Formula  Space group  Case  Theory  Remark  Result
4H-SiC  P63mc  Zn on Si's site, 4H polytype, charge +1, spin 3/2, on the hexagonal site of Si, about C3v symmetry, nucleus: Si with 4 C at 1.87 to 1.88 Å, 1.87 Å from the atom with the most spin, mean of 3 alike  r²SCAN on HSE06 geometries  -  net unpaired spin inside the atomic Voronoi polyhedron 0.005 electrons
the reaction Al(CH3)Br2* → Al(CH3)Br* + Br* on Al-terminated Al3Ta(110)  -  -  r²SCAN+rVV10//rev-vdW-DF2  this method puts whole depositions too far uphill  reaction energy for separately adsorbed reactants and products 0.43 eV
NbReSi  P-62m  structure optimized with r2SCAN  r²SCAN with spin–orbit coupling + Boltzmann transport with a constant mean free path  the same calculation in r2SCAN missed its lab check; so anisotropic that a polycrystal's value can lie far from the mean  weak-field ordinary Hall coefficient at 295 K with the magnetic field along the a axis -1.19 ×10⁻¹⁰ m³/C; 295 K low-field ordinary Hall coefficient (B along c, electrons negative, holes positive) -2.30 ×10⁻¹⁰ m³/C; 295 K ordinary Hall coeff. (low field, avg. over directions, − for electrons, + for holes) -1.56 ×10⁻¹⁰ m³/C
dissociative electron ionisation of an isolated InH2F molecule giving neutral InH2, F⁺ and 2 outgoing electrons  -  -  r²SCAN-D4//ωB97X-D3(BJ)  not checked against measurements  thermodynamic energy threshold E_thr at 0 K 22.57 eV
gas-phase dissociative ionization e⁻ + La(tBu)Cl2 → LaCl2 + tBu⁺ + 2 e⁻  -  -  PBE0-D3(BJ)//ωB97X-D3(BJ)  not checked against measurements  thermodynamic energy threshold E_thr at 0 K 9.14 eV
non-crystalline InGaZnO4 formed by cooling at 270 kelvin per picosecond  -  In atom (bonded to 6 O at 2.10 to 2.57 Å), no defects, quench #6  r2SCAN  such values missed their lab check, which had only other elements; a learned potential made the glass  indium-115 quadrupolar coupling C_Q 154 MHz; EFG tensor asymmetry 0.86
the aqueous cleavage of the Si-O bond of Si(CH3)(OH)2-OSi(OH)3 (a cluster model of a low-k organosilicate) by H3PO4  -  3 further explicit waters, etchant at 1 mol/L, associative path  PBE0-D3(BJ)/SMD//B3LYP-D4  this method missed its lab check; in ωB97M-V/SMD it lies below a neighboring minimum, so is no barrier from that side  activation free energy from the separated reactants to the first transition state (Si–O bond formation) at 25 °C 70.5 kJ/mol
aqueous cleavage of the Si-O bond of SiF3-OSO2OH (a cluster model of SiO2 in sulfuric acid) by HF  -  associative pathway, 3 additional explicit waters, etchant concentration 1 mol/L  ωB97M-V/SMD//B3LYP-D4  this method missed its lab check  electronic complexation energy (reactant complex minus separated reactants) -93.5 kJ/mol; electronic energy of TS1 (Si–F bond formation and 2 H transfers) relative to the separated reactants -82.4 kJ/mol; Eel(adduct intermediate) − Eel(separated reactants) -129.2 kJ/mol; electronic energy of the post-reactive complex measured from the reactants at infinite separation -127.6 kJ/mol
an O vacancy with added F near the interface of amorphous Al2O3 on amorphous InGaZnO4  -  1.5 Å into the amorphous InGaZnO4 from interface 1  HSE06  one site in one model; a nearby site is lower; a lower state of another sort isn't counted; a lower structure may be missing; not checked against measurements  binding energy (positive if bound) relative to interstitial F 6.3 Å into the amorphous InGaZnO4, Fermi level at the VBM of amorphous InGaZnO4 -0.67 eV; fluorine binding energy with respect to interstitial F 6.3 Å into amorphous InGaZnO4 (positive = bound), Fermi level in the middle of the amorphous InGaZnO4 band gap 1.95 eV
adsorbed HCl on Co/Si-terminated CoSi2(110)  -  -  detailed balance with unit sticking on rev-vdW-DF2  this method missed its lab check on binding energies  log₁₀ of the desorption rate coefficient in s⁻¹ at 200 °C 11.7; log₁₀ of the desorption rate coefficient in s⁻¹ at 300 °C 12.0; log₁₀ of the desorption rate coefficient in s⁻¹ at 400 °C 12.2
amorphous In-Ga-Zn-O (In:Ga:Zn = 1:3:6)  -  O atom (bonded to 1 Ga and 2 Zn; 2.92 Å from the defect) at an O vacancy (charge 0; the missing O was bonded to 1 Ga and 3 Zn; nearest metals Zn at 1.4 Å, Zn at 1.6 Å, Zn at 2.0 Å, Ga at 2.5 Å and Zn at 2.9 Å)  LAK on r²SCAN geometries  such values missed their lab check; a learned potential made the glass  nuclear quadrupole coupling constant C_Q of ¹⁷O 5.11 MHz
dissociation of Mo(HCl)(NH)Cl* into Mo(NH)Cl* and HCl* on Mo/N-terminated β-Mo2N(001)  -  -  r²SCAN+rVV10//rev-vdW-DF2  the same calculation in rev-vdW-DF2 missed its lab check; only an estimate, as no saddle converged  activation energy from the adsorbed reactant 0.03 eV
Sc(CH3)Br2(a) → ScBr2(a) + CH3(a), Al3Sc(111), Al/Sc termination  -  -  r²SCAN+rVV10//rev-vdW-DF2  the same calculation in rev-vdW-DF2 missed its lab check  activation energy from the adsorbed reactant 0.62 eV
transition state of the gas-phase protolysis Mo(CH2CHCH2)Cp(CO)2 + HCl → MoCpCl(CO)2 + CH3CHCH2  -  2-step reaction in the singlet state, step 1  ωB97X-D3(BJ)  -  scissile Mo–C bond distance 2.17 angstrom; Mayer bond order for the molybdenum–carbon bond that undergoes cleavage in the reaction 1.73; scissile H–Cl bond distance 1.86 angstrom; Mayer bond order for the hydrogen–chlorine bond that undergoes cleavage in the reaction 0.36; Mo–Cl separation for the bond created by the reaction 3.59 angstrom; Mayer bond order for the molybdenum–chlorine bond established in the course of the reaction 0.14
wurtzite GaN  P63mc  B on N's site, charge +4, B relaxed off the site, like an interstitial beside a vacancy, no free-carrier scattering, 1e20 defects/cm³  HSE06 (partly with r²SCAN force constants) + T-matrix and Boltzmann transport  the same calculation in r2SCAN missed its lab check on dopants that give free carriers; from a small supercell, whose images affect the defect strongly; the force constants are rough  mode-averaged phonon scattering rate at 1 THz due solely to defect-induced mass disorder 8.8e-05 ns⁻¹; mode-averaged phonon scattering rate at 1.5 THz due solely to defect-induced mass disorder 0.00043 ns⁻¹; mode-averaged phonon scattering rate at 2 THz due solely to defect-induced mass disorder 0.0013 ns⁻¹; mode-averaged phonon scattering rate at 3 THz due solely to defect-induced mass disorder 0.0064 ns⁻¹; mode-averaged phonon scattering rate at 4 THz due solely to defect-induced mass disorder 0.023 ns⁻¹; mode-averaged phonon scattering rate at 6 THz due solely to defect-induced mass disorder 0.042 ns⁻¹
an O vacancy near the interface of amorphous Al2O3 on amorphous SiO2  -  1.2 Å into the amorphous Al2O3 from interface 1, total charge +2, reaction: H in the O vacancy + H on a nearby anion → the vacancy + H2  HISS  one path at one site in one model; the reactants have a lower arrangement; not checked against measurements  energy difference between final and initial states, E_f − Ei 0.07 eV
cubic aluminum arsenide  -  H-on-As substitution (HAs), uncharged defect, hydrogen relaxed away from the ideal site, effectively an interstitial with an adjacent vacancy  HSE06 (partly with r²SCAN force constants) + T-matrix and Boltzmann transport  the same calculation in r2SCAN missed its lab check  κL at room temperature with 1 × 10¹⁷ defects/cm³ 99.5 W/mK; phononic thermal conductivity at room temperature with 1 × 10¹⁸ defects per cubic centimeter 94.8 W/mK; phononic thermal conductivity at room temperature with 1 × 10¹⁹ defects per cubic centimetre 68.6 W/mK; lattice thermal conductivity at room temperature for a defect concentration of 1 × 10²⁰ cm⁻³ 27.8 W/mK; lattice thermal conductivity at room temperature for a defect concentration of 1 × 10²¹ cm⁻³ 9.08 W/mK
interstitial H near the interface of SiO2 on 4H-SiC(1-100)  -  0.9 Å into the amorphous SiO2 from interface 1, bonded to 1 O at charge +1, bonded to 1 O at charge -1  HSE06  one site in one model; a metastable level; the H stays a proton, with its electrons on the stack's own atoms; this method missed its lab check  +1/0 CTL referenced to the 4H-SiC VBM 1.71 eV; thermodynamic charge-transition level ε(+1/0) below the conduction-band minimum of 4H-SiC 1.42 eV; Fermi level above the amorphous SiO2 VBM at which charge states +1 and 0 have equal formation energy 3.88 eV; (+1/0) charge transition level below the CBM of amorphous SiO2 3.59 eV; 0/-1 CTL referenced to the 4H-SiC VBM 1.66 eV; thermodynamic charge-transition level ε(0/-1) below the conduction-band minimum of 4H-SiC 1.48 eV
gaseous SbH2Me  -  name: dihydrido(methyl)antimony  ωB97X-D3(BJ)  -  zero-point vibrational energy 1.370 eV; lowest harmonic vibrational frequency 154 1/cm; highest harmonic vibrational frequency 3190 1/cm
SiCl2I adsorbed on CsCl-type RuSi(110) with Ru/Si termination  -  -  r²SCAN+rVV10//rev-vdW-DF2  the same calculation in rev-vdW-DF2 missed its lab check  formation energy with HCl(g), SiH4(g), HI(g) and H2(g) as reference species -4.33 eV
Pd3Pb2As  Cmc2_1  r2SCAN-optimized geometry, lattice parameters a > b > c  HSE06 + Boltzmann transport with a constant mean free path  the same calculation in r2SCAN missed its lab check  weak-field ordinary Hall coefficient at 295 K with the magnetic field along the a axis -5.73 ×10⁻¹⁰ m³/C; ordinary RH at 295 K (H ∥ b, low-field limit, negative if electron-like) -3.83 ×10⁻¹⁰ m³/C; 295 K low-field ordinary Hall coefficient (B along c, electrons negative, holes positive) -5.52 ×10⁻¹⁰ m³/C; 295 K ordinary Hall coeff. (low field, avg. over directions, − for electrons, + for holes) -5.03 ×10⁻¹⁰ m³/C
electron ionization of gaseous YCl3(PH3) with neutral loss of YCl3 to leave PH3⁺ and 2 free electrons  -  -  PBE0-D3(BJ)//ωB97X-D3(BJ)  not checked against measurements  thermodynamic energy threshold E_thr at 0 K 10.59 eV
a shorted capacitor of tetragonal (P4mm) PbTiO3 (001) between RuO2-ended SrRuO3(001) electrodes  -  17 cation planes thick, ending in PbO, cubic perovskite SrRuO3 strained to fit the film, abrupt single-domain model, with Ba in place of all the outermost cations at its top interface, at the bottom electrode  RPBE on r²SCAN+rVV10 geometries  the same calculation in r2SCAN+rVV10 missed its lab check; carriers spilled into the film in r2SCAN+rVV10, so barriers and fields reflect a pinned band edge, not the interface; sensitive to spin; a band edge is near the Fermi level in r2SCAN+rVV10, so carriers may spill into the film; includes any change in the interface's bonding  n-type Schottky barrier for P away from the electrode relative to P toward it 0.95 eV
theta-CuAl2  I4/mcm  -  PBEsol + Boltzmann transport  the same calculation in r2SCAN missed its lab check  electron-phonon resistivity at 373 K along [100] 6.62 μΩ cm; c-axis phonon-limited resistivity at 373 K 6.36 μΩ cm; ρph,avg at 373 K (average over directions) 6.53 μΩ cm